Mn2FeNi9 (Cmmm) was studied in MEAM (force field) (remark: without LO-TO splitting), where its highest Γ-point phonon frequency equals 311 1/cm. Within DFT-LDA, LaGaTe3 (P3m1) is found to have an effective mass of electrons of 0.84 mₑ. Bi2RuFeO6 (R3) was studied in WC, where its magnetization M equals 0.40 μ_B/atom. Within DFT (PBEsol), ordered W0.25Mo0.75N (P-6m2) (under uniaxial strain of -1.5% in the [0001] direction) is found to have a lattice parameter a of 2.847 Å, a unit cell dimension c of 11.18 Å, a mass density of 11.16 g/cc, a mean nearest-neighbour distance of 2.137 Å, a min. Mo–1NN distance of 2.131 Å and a longest Mo bond length in the first coordination shell of 2.211 Å.